When a C atom (bonded to 3 H and N; one of 6 alike) of intact adsorbed HfCp(NMe2)3 on bare Ru(0001) (coverage 0.99 per nm²) is calculated with PBEsol ΔSCF on r2SCAN+rVV10 geometries (remark: not checked against measurements), the C 1s core-electron binding energy shift (ΔCEBE) from C attached to 3 H and one N in gaseous CpHf[N(CH3)2]3, with the surface's pre-adsorption work function φ added is 0.05 eV.
When a C atom (bonded to 3 H and N; one of 6 alike) of intact adsorbed SiH(NMe2)3 on clean (110) surface of RuAl (coverage 1.00 × 10¹⁴ cm⁻²) is calculated with PBEsol ΔSCF on r2SCAN+rVV10 geometries (remark: not checked against measurements; at best metastable, as a reacted form is lower; the hole is probably overscreened in this small cell), the work-function-corrected C 1s BE shift (adsorbate-free surface Φ added) relative to C coordinated to 3 H and one N in tris(dimethylamino)silane (TDMAS) vapor is -0.44 eV.
When a C atom (in C3H6O; bonded to O and 2 C, and to O of the surface) of reacted acetone (inserted into a surface Si-O bond) on amorphous SiO2 with 4.1 F per nm² (coverage 0.69 per nm²) is calculated with PBEsol ΔSCF on r2SCAN+rVV10 geometries (remark: not checked against measurements; one small patch, and a learned potential made the glass; the surface is metastable, as it has a lower form; other products may be lower), the core-level C 1s binding-energy shift (relative to C bonded to O and 2 C in gaseous acetone) is 0.71 eV.
We ran r2SCAN ΔSCF on r2SCAN+rVV10 geometries on a C atom (in C5HF6O2; bonded to H and 2 C, and to Ga of the surface) of reacted hexafluoroacetylacetone (enol) (split into C5HF6O2 (on Ga and O) and H (on O)) on clean β-Ga₂O₃(010) surface (coverage 0.73 × 10¹⁴ cm⁻²) (remark: not checked against measurements; the surface is metastable, as it has a lower form; other products may be lower) and found that its ΔBE(C 1s) vs. C bonded to H and 2 C in Hhfac(g) is -1.35 eV, its initial-state part of the C 1s shift (relative to C bonded to H and 2 C in gaseous Hhfac) is 0.12 eV and its final-state (screening) part of the C 1s shift (relative to C bonded to H and 2 C in gaseous Hhfac) is -1.47 eV.
When a C atom (in C6H15InN; bonded to 3 H and In) of reacted (3-dimethylaminopropyl)dimethylindium (split into C6H15InN (on O) and CH3 (on In)) on clean amorphous InGaZnO₄ surface (coverage 0.86 × 10¹⁴ cm⁻²) is calculated with PBEsol ΔSCF on r2SCAN+rVV10 geometries (remark: not checked against measurements; one small patch, and a learned potential made the glass; other products may be lower), the core-level C 1s binding-energy shift (relative to C bonded to 3 H and In in gaseous InMe2(dmp)) is 0.75 eV.
When a C atom (in C12H15HfO; bonded to H, 2 C and Hf; one of 8 alike) of the adsorbed product of the step O-Hf(MeCp)2(OMe)* + H2O → O-Hf(MeCp)2(OH)* + MeOH (earlier: Hf(MeCp)2Me(OMe) binds at O-H and loses Me as CH4) on hydroxylated monoclinic HfO₂(1̄11) surface (2.3 terminal OH/nm², 2.3 bridging OH/nm²) (coverage 0.76 × 10¹⁴ cm⁻²) is calculated with r2SCAN ΔSCF on r2SCAN+rVV10 geometries (remark: not checked against measurements; the product may have lower forms), the core-level C 1s binding-energy shift (relative to C bonded to H, 2 C and Hf in gaseous Hf(MeCp)2Me(OMe), 1.42, 1.42 and 2.50 Å from its heavy neighbours) is -0.05 eV, the initial-state part of the C 1s shift (relative to C bonded to H, 2 C and Hf in gaseous Hf(MeCp)2Me(OMe), 1.42, 1.42 and 2.50 Å from its heavy neighbours) is 0.83 eV and the final-state (screening) part of the C 1s shift (relative to C bonded to H, 2 C and Hf in gaseous Hf(MeCp)2Me(OMe), 1.42, 1.42 and 2.50 Å from its heavy neighbours) is -0.88 eV.
When a C atom (in C7H14HfN3; bonded to H, 2 C and Hf; one of 5 alike) of the adsorbed product of the step N-Hf(C5H5)(NMe2)2* + N2H4 → N-Hf(C5H5)(NMe2)(NHNH2)* + HNMe2 (earlier: HfCp(NMe2)3 binds at N-H and loses NMe2 as HNMe2) on β-Si₃N₄(0001) surface with 6.0 NH₂ and 6.0 NH groups per nm² (coverage 0.67 × 10¹⁴ cm⁻²) is calculated with r2SCAN ΔSCF on r2SCAN+rVV10 geometries (remark: not checked against measurements; the product may have lower forms), the C 1s XPS chemical shift vs. C bonded to H, 2 C and Hf in the free HfCp(NMe2)3 molecule is -0.87 eV, the initial-state part of the C 1s shift (relative to C bonded to H, 2 C and Hf in gaseous HfCp(NMe2)3) is -0.14 eV and the final-state (screening) part of the C 1s shift (relative to C bonded to H, 2 C and Hf in gaseous HfCp(NMe2)3) is -0.73 eV.
When a C atom (in C5H8O2; bonded to 3 H and C; one of 2 alike) of reacted acetylacetone (enol) (inserted into a surface Si-Si bond) on (2×1)-reconstructed Si(100) surface with one Si–OH and one Si–H per dimer, all Si–OH on the same side of the row (coverage 0.85 × 10¹⁴ cm⁻²) is calculated with r2SCAN ΔSCF on r2SCAN+rVV10 geometries (remark: not checked against measurements; other products may be lower), the C 1s chemical shift ΔEb against C with 3 H and one C as neighbours (the heavy one at 1.50 Å) in acetylacetone vapour is -1.86 eV, the initial-state part of the C 1s shift (relative to C bonded to 3 H and C in gaseous Hacac, 1.50 Å from its heavy neighbour) is -0.05 eV and the final-state (screening) part of the C 1s shift (relative to C bonded to 3 H and C in gaseous Hacac, 1.50 Å from its heavy neighbour) is -1.81 eV.